Simulation summary

* Cu₂MnO₆Te (space group #146): DFT-HSE06 theoretical energy gap 0.0 eV
* FeCo2PtNi4 (space group Pmmm): EAM (force field) (remark: without LO-TO splitting) top zone-centre optical mode 307 cm^-1
* TiW (space group #123): EAM (force field) atomic volume 17 A^3/atom
* CdPb3SSe3 (space group Imm2), Imm2 order with 50% unlike pairs: M06 theoretical energy gap 1.3 eV
* Ge₂Y (space group #139): DFT-HSE06 (remark: doubtful: it includes the strain energy of another functional's geometry) total energy with respect to the AlB₂ structure type 136.4 meV atom⁻¹
* Hg2ZnSeTe2 (space group P3m1), at 2 GPa: DFT-PBEsol (remark: doubtful) absorption index k at 589 nm 1.409
* As₂GeTi₄Zr₂ (space group #38), at a pressure of 4.5 GPa: DFT-r2SCAN maximum first-shell bond length around titanium 3.154 Å, change in cell volume -3.121 %
* Pb2STe (space group R3m), +0.5% biaxial strain in the (0001) plane: DFT-r2SCAN (remark: doubtful) electron effective mass 0.18 m_e